DFT results

harmonic transition-state theory on RPBE//rev-vdW-DF2 run on *BF₃ → *BF₂ + *F over Ir(100) finished: log10(k_f/s⁻¹) at 200 °C = 1.3, log10(k_f/s⁻¹) at 300 °C = 3.0, log10(k_f/s⁻¹) at 400 °C = 4.3, log10 of the site-normalized backward rate constant in s⁻¹ at unit coverages, 300 °C = 10.6, log10 of the reactive sticking probability at 300 °C = -12.5
r2SCAN run on indium gallium oxide (amorphous, 1 In per 5 Ga), O atom (bonded to 3 Ga; 3.05 Å from the defect) at an O vacancy holding one H (charge -1; as H on metal; the missing O was bonded to 1 In and 2 Ga; nearest metals Ga at 1.7 Å, In at 1.9 Å, Ga at 2.1 Å, Ga at 3.1 Å and Ga at 3.6 Å) (remark: not checked against measurements; a learned potential made the glass; metals trap two of the electrons, and in HSE06 such forms are almost never as stable as charge +1; without the cell's charged background, about 0.2 eV higher per unit of positive charge; with the core hole its sign may differ) finished: initial-state O 1s core-level shift (CLS) from the mean O binding energy in the defect-free film = 0.12 eV, initial-state O 1s core-level binding energy shift relative to the same atom in the defect-free structure = 0.07 eV
HSE06 run on β-Ga₂O₃, Nb dopant on a Ga site (Nb(Ga)), charge +1, spin 1/2, on the Ga site with 6 O at a mean 2.00 Å, about Cs symmetry, nucleus: Ga with 4 O at 1.82 to 1.90 Å, 3.38 Å from the atom with the most spin (remark: the isotropic part lacks core polarization) finished: ⁶⁹Ga isotropic hyperfine coupling = 5.80 MHz, anisotropic part (A∥ − a_iso)/2 of the ⁶⁹Ga hyperfine interaction = 0.53 MHz
r²SCAN ΔSCF run on gallium zinc oxide (amorphous, 5 Ga per 1 Zn), O atom (neighbours Ga at 1.86 Å (which has 4 O), Ga at 1.90 Å (5 O), Ga at 2.13 Å (5 O), Zn at 2.15 Å (3 O); 3.45 Å from the defect) at an O vacancy (charge 0; the missing O was bonded to 2 Ga and 1 Zn; nearest metals Zn at 1.6 Å, Ga at 1.7 Å, Ga at 1.7 Å, Ga at 3.2 Å and Ga at 3.7 Å) (remark: not checked against measurements; a learned potential made the glass) finished: O 1s BE shift vs. mean O BE of the defect-free film = -0.27 eV
TASK run on complex of one nitrogen vacancy and 2 hydrogen atoms near the interface of Al₂SiO₅ on GaN(0001), in the GaN, 1.5 Å away from interface 1 with Al₂SiO₅, gallium face (0001) (remark: one site in one model; a metastable level in HSE06; the passivant doesn't stay bonded at the defect; the defect moves or rebonds away from this site; includes a wider rearrangement of the stack; an unsure charge correction; the same calculation in HSE06 missed its lab check) finished: E(+5/+4) − E_V, with E_V of GaN = 1.52 eV
dielectric-dependent r²SCAN hybrid on r²SCAN geometries run on Si [Fd3̄m], Lomer edge dislocation with an Ar interstitial, Burgers vector 1/2⟨110⟩, line along ⟨110⟩, glide plane (001), core structure: 5/7 ring, one defect per 15.4 Å of line (remark: the same calculation in r2SCAN missed its lab check; the crystal between the cell's cores is strongly sheared) finished: binding energy to the dislocation in charge state 0 (positive = attractive) = 3.93 eV
r²SCAN on HSE06 geometries run on AlN, Hf-Y pair (Hf(Al)–Y(Al)), charge 0, spin 1/2, about C1 symmetry, nucleus: Al with 4 N at 1.87 to 1.89 Å, 3.18 Å from the atom with the most spin finished: quadrupole coupling constant C_Q(²⁷Al) = 1.66 MHz, local spin population from Voronoi analysis = 0.006 electrons
ωB97X-D3(BJ) run on the gas-phase insertion WOF4 + SiHCl → WO(SiHClF)F3 finished: ΔS of reaction at 1 bar and 298 K = -151.0 J/(mol K), vibrational zero-point term in Δ_rH = 10.4 kJ mol⁻¹